{"formula": "gaseous InH2(OH2)", "case": "name: aquadihydridoindium", "xc": "ωB97M-V//ωB97X-D3(BJ)", "remark": "not checked against measurements", "vertical ionization energy [eV]": 6.94, "adiabatic ionization energy [eV]": 5.75, "vertical electron affinity [eV]": 0.47, "adiabatic electron affinity (the anion is in loosely held pieces) [eV]": 1.51, "anion vertical detachment energy (the anion is in loosely held pieces) [eV]": 2.25}